Simulation summary

r2SCAN (VASP) predicts that substitutional Sb on the Ru site at the (111) intrinsic stacking fault in cubic Ru in Fm$\bar{3}$m (remark: not checked against measurements; the reference site may not be converged) has a segregation energy at the site closest to the fault plane (negative = bound) of 0.781 eV and an E$_{seg}$ at the most stable site near the fault, negative for binding of -0.052 eV.

r2SCAN (VASP) predicts that one Sc atom in place of Si at a (4,4) stacking fault (quadruple Shockley type) on the (0001) plane of hexagonal SiC in P6$_{3}$mc (4H polytype, Zhdanov notation read towards the Si face, charge state -1) (remark: not checked against measurements; uncertain by about 0.01 eV from the potential step across the fault) has an energy change on moving the guest from a bulk cubic site on its lower-energy side of the polar fault to the site nearest the fault plane (negative if bound) of 0.383 eV and an energy change on moving the guest from a bulk cubic site on its lower-energy side of the polar fault to the lowest-energy site near the fault (negative if bound) of 0.148 eV.

RPBE on r2SCAN geometries gives interstitial B atom at an intrinsic stacking fault (ISF) on (111) in cubic Cu in Fm$\bar{3}$m (remark: not checked against measurements) a defect–fault interaction energy at the energetically preferred fault site, negative if attractive of -0.110 eV.

PBEsol on r2SCAN geometries gives Nb on Mo's site at the top of the slip by 1/2[1-11] on (110) in Mo in Im-3m (remark: not checked against measurements) a segregation energy at the site closest to the fault plane (negative = bound) of -0.005 eV.